Calculated properties

gaseous SiH2(OtBu)⁻, singlet, anion of: (tert-butoxo)dihydridosilicon
functional: ωB97X-D3(BJ)
Si-H distance (center to ligand): 1.556 Å
Si-O distance: 1.749 Å
H-Si-H angle: 92 degrees
H-Si-O angle: 101 degrees

reaction C6H6* → cyclo[CCHCHCHCHCH]* + H* on Ru/Si-terminated CsCl-type RuSi(110)
functional: optB88-vdW//rev-vdW-DF2
remark: the same calculation in rev-vdW-DF2 missed its lab check; the barrier may be too low, as DFT didn't follow the whole path
activation barrier from the adsorbed reactant: 1.11 eV
energy of the transition state relative to the gas-phase reactant: 0.47 eV

3C-SiC, Zr atom occupying a C lattice site (ZrC)
functional: hybrid DFT (HSE06)
remark: less sure for a partly filled d or f shell
transition level above valence band (+3/+2): 0.45 eV
transition level below conduction band (+3/+2): 1.78 eV

chlorinated monoclinic HfO₂(-111) surface at a Cl coverage of 9.2 nm⁻², reaction Hf* + 4 Cl* + Hhfac(g) → Hf vacancy + HfCl3(hfac)(g) + HCl(g) at a top Hf atom (originally bonded to 4 O and 3 Cl), 1.31 nm² cell
functional: ωB97M-V//r2SCAN+rVV10
remark: r2SCAN+rVV10 missed its lab check on which materials etch; includes the strain of a crowded layer; may include a rearrangement of the surface
overall reaction energy per atom removed: 1.49 eV

gaseous TiF2Cl⁺, cation of: chlorodifluorotitanium
functional: ωB97M-V//ωB97X-D3(BJ)
ground-state spin multiplicity: 1

a-InGaZnO₄ at a low density of 5.24 g/cm³, O atom (bonded to 1 In and 2 Ga; 3.10 Å from the defect) at interstitial H (charge -1; as H on metal; nearest metals Ga at 1.6 Å, Zn at 1.8 Å, Ga at 3.0 Å, Zn at 3.2 Å and Ga at 3.3 Å)
functional: LAK on r2SCAN geometries
remark: such values missed their lab check; a learned potential made the glass; usually not the lowest form at this charge
quadrupole coupling C_Q of ¹⁷O: 4.33 MHz

Si(001)-2x1:H containing one Ga atom in the subsurface position right below the reaction site, reaction H* + H* → H2(g) (recombinative desorption) at neighbouring atoms of two dimers in one row (Si-H and Si-H), 2.36 nm² cell
functional: r2SCAN+rVV10
zero-point correction to the activation barrier: -0.12 eV
zero-point correction to the reaction energy (to the separated products): -0.13 eV

Cu₂O(100) with 5.6×10¹⁴ cm⁻² bridging OH (copper native oxide model), MoCl5 adsorbed on a full inhibitor layer of bis(dimethylamino)dimethylsilane (bound by SiMe2(NMe2)2 + H* → SiC4H12N* + C2H7N; 1.4 per nm²), 1.43 nm² cell, gas at 10 Pa
functional: transition-state theory on r2SCAN+rVV10
remark: not checked against measurements; with estimated vibrations
log10 of the equilibrium fractional coverage by the intact molecule, ignoring reactions (400 °C): 0.0

OH-terminated amorphous TiO₂ (4.1 OH nm⁻²), reaction O-[C4H12NSi]* + Ru(EtCp)2 → O-Ru(EtCp)* + [C4H12NSi]EtCp* (Ru(EtCp)2 = bis(ethylcyclopentadienyl)ruthenium) at a full inhibitor layer of bis(dimethylamino)dimethylsilane (bound by SiMe2(NMe2)2 + H* → SiC4H12N* + C2H7N; 2.0 per nm²), 1.46 nm² cell
functional: r2SCAN+rVV10
remark: one patch of a glass that a learned potential made
Bader charge of the reacting O atom at the transition state: -1.17 e
Bader charge of the reacting Si atom at the transition state: 2.94 e
Bader charge of the reacting Ru atom at the transition state: 0.86 e
Bader charge of the reacting C atom at the transition state: -0.53 e

reaction Sc(Me-amd)Cp2(g) + 5/2 [AlCl3]2(g) + 7 H2(g) → Al3Sc(s) + Al(Me-amd)Cl2(g) + AlCp(g) + CpH(g) + 13 HCl(g), Me-amd: N,N'-dimethylacetamidinate
functional: ωB97M(2) with measured sublimation enthalpies and rev-vdW-DF2's formation energy of the solid
remark: the same calculation in ωB97M-V missed its lab check
reaction enthalpy at 298 K: 18.09 eV

amorphous Ga₂O₃ (a-Ga₂O₃), O vacancy holding one H (charge 0; as H on metal; the missing O was bonded to 3 Ga; nearest metals Ga at 1.6 Å, Ga at 1.8 Å, Ga at 2.0 Å, Ga at 3.2 Å and Ga at 3.4 Å)
functional: hybrid DFT (HSE06)
remark: not checked against measurements; a learned potential made the glass
energy relative to the mean of the two neighbouring charge states (positive if this form is never stable): 0.74 eV

amorphous In-Zn oxide (In:Zn = 1:2), O atom (bonded to 1 In and 3 Zn; 3.14 Å from the defect) at an O vacancy holding one H (charge +1; as H on metal; the missing O was bonded to 2 In and 2 Zn; nearest metals Zn at 2.0 Å, Zn at 2.1 Å, In at 2.1 Å, In at 2.4 Å and Zn at 3.4 Å)
functional: DFT (r2SCAN)
remark: not checked against measurements; a learned potential made the glass; without the cell's charged background, about 0.2 eV higher per unit of positive charge; with the core hole its sign may differ
initial-state O 1s binding-energy shift (relative to its element's mean in the defect-free film): -0.23 eV
initial-state O 1s binding-energy shift (relative to the same atom without the defect): 0.06 eV

the reaction Al(acac)(CH3)* → Al(CH3)* + acac* on Al/Ir-terminated IrAl(110), acac: acetylacetonate
functional: RPBE//rev-vdW-DF2
remark: this method puts whole depositions too far uphill
reaction energy (each species adsorbed separately): 0.57 eV

Na_Pb at the 180° domain wall parallel to (100) in the tetragonal phase of PbTiO₃, with a and b clamped to SrTiO3, charge -1, defect at (0, 0, 0) of the non-polar parent's cell, one defect per 65 Å² of wall, wall moving held flat
functional: PBEsol on r2SCAN+rVV10 geometries
remark: not checked against measurements
barrier for the same area of wall without the defect: 0.317 eV

beta-Si₃N₄, N interstitial (Nᵢ), net spin 1 μB at charge 0 and 0 μB at charge -1, in a metastable form at charge -1
functional: DFT (r2SCAN)
remark: from an extrapolated curve; such barriers missed their lab check, and real ones can be far lower
classical capture barrier from the configuration-coordinate curves (hole capture at charge -1): 0.46 eV

bond scission of adsorbed SiCl₃CH₃ that gives CH₃* and SiCl₃* on the Si-terminated (110) surface of Mo₃Si
functional: harmonic transition-state theory on optB88-vdW//rev-vdW-DF2
remark: the same calculation in rev-vdW-DF2 missed its lab check on barriers; only an estimate, as no saddle converged; further bonds break past the saddle
log10 of the forward rate constant in s⁻¹ (200 °C): -1.6
log10 of the forward rate constant in s⁻¹ (300 °C): 0.9
log10 of the forward rate constant in s⁻¹ (400 °C): 2.6
log10 of the backward rate constant in s⁻¹ (300 °C, per site at unit coverages): -5.1
log10 of the reaction probability per collision from the gas (300 °C): -10.6

AlCl3 adsorbed on amorphous Al2O3 with 7.2 OH per nm², coverage 0.90 per nm², intact
functional: rev-vdW-DF2//r2SCAN+rVV10
remark: not checked against measurements; one small patch, and a learned potential made the glass; the surface is metastable, as it has a lower form; a bond of the surface opens
adsorption energy (against half a free Al2Cl6 molecule): -1.78 eV

(101) face of alpha-cristobalite SiO₂ carrying 4.9 hydroxyls per square nanometre as single silanols, C atom (in C3H9AlNO; bonded to H, O and 2 C) of the adsorbed product of the step O-AlMe(OiPr)* + NH3 → O-Al(NH2)(OiPr)* + CH4 (earlier: AlMe2(OiPr) monomer binds at O-H and loses Me as CH4), coverage 0.61 per nm²
functional: HSE06 ΔSCF on r2SCAN+rVV10 geometries
remark: its lab check passed, but had no case like this; the product may have lower forms
core-level C 1s binding energy (from the vacuum level of the adsorbate-free surface, calibrated to one measured line): 292.01 eV

bare (111)-oriented copper surface, ordered monolayer of the phosphonic acid C11H26NO3P (R-PO(OH)2 → RPO3H* + ½ H2, R = 11-aminoundecyl)
functional: BEEF-vdW on rev-vdW-DF2 geometries
remark: this kind of calculation missed its lab check
packing density with the lowest energy per molecule (out of 3.64, 4.55 and 5.21): 3.64 molecules/nm²

the aqueous cleavage of the Si-N bond of Si(NHSiH3)2(OH)-NHSiH3 (a cluster model of silicon nitride) by F⁻, 3 further explicit waters, etchant at 1 mol/L, associative path
functional: DLPNO-CCSD(T)/CBS//B3LYP-D4 plus ωB97M-V/SMD solvation
remark: this method missed its lab check; in ωB97M-V/SMD it lies below a neighboring minimum, so is no barrier from that side
Gibbs energy of the second transition state relative to the separated reactants (H transfer, 25 °C): 65.6 kJ/mol
Gibbs energy of the third transition state relative to the separated reactants (Si-N breaks and H transfer, 25 °C): 71.2 kJ/mol

gas-phase silylation reaction MoO₂F₂ + SiH₄ → MoO₂(SiH₃)F + HF
functional: transition-state theory with Eckart tunneling on ωB97M-V//ωB97X-D3(BJ)
remark: not checked against measurements
log10 of the rate constant in cm³ molecule⁻¹ s⁻¹ (100 °C, high-pressure limit): -36.5
log10 of the rate constant in cm³ molecule⁻¹ s⁻¹ (200 °C, high-pressure limit): -31.5
log10 of the rate constant in cm³ molecule⁻¹ s⁻¹ (300 °C, high-pressure limit): -28.1
log10 of the rate constant in cm³ molecule⁻¹ s⁻¹ (400 °C, high-pressure limit): -25.7

H_fcc/Ru(0001) at θ_H = 1, C atom (in C9H24NO3Si, which has no bond to the surface; bonded to 3 H and C; one of 3 alike) of reacted (3-aminopropyl)triethoxysilane (turned into C9H24NO3Si (with H from the slab, with no bond to the surface)), coverage 0.63 per nm²
functional: r2SCAN ΔSCF on r2SCAN+rVV10 geometries
remark: its lab check passed, but had no case like this; other products may be lower; the hole is probably overscreened in this small cell
core-level C 1s binding energy (from the Fermi level, calibrated to one measured line): 285.31 eV

bare (110)-oriented molybdenum surface, F atom (bonded to 3 Mo of the surface; one of 2 alike) of reacted F2 (split into 2 × F (on Mo)), coverage 0.89 per nm²
functional: RPBE ΔSCF on r2SCAN+rVV10 geometries
remark: not checked against measurements; other products may be lower
core-level F 1s binding-energy shift (relative to F bonded to F in gaseous F2, after adding the adsorbate-free surface's work function): -7.62 eV

a regular Si-Si bond with added 2 H near the interface of nitrided SiO2 on Si(001), 1.2 Å into the Si from interface 1
functional: DFT (r2SCAN)
remark: one site in one model; a metastable level in HSE06; the same calculation in HSE06 missed its lab check
transition level above valence band of Si (+2/+1): 0.34 eV